First-principles data

When orthorhombic In4GaP4Sb(010) (space group Imm2) (4.2 Å film) is calculated with HSE06, the electron affinity is 3.7 eV.
When the (100) surface of CsK2AsO4 (space group I-42m) (6.4 Å film) is calculated with r2SCAN+D3(BJ), the electron affinity is 0.6 eV.
When the (001) surface of BaHfSe3 (space group Cmcm) (10.4 Å film) is calculated with HLE16, the electron affinity is 4.4 eV.
When orthorhombic CuBiSF2(110) (space group Cmcm) (7.3 Å film) is calculated with r2SCAN+SOC, the electron affinity is 3.6 eV.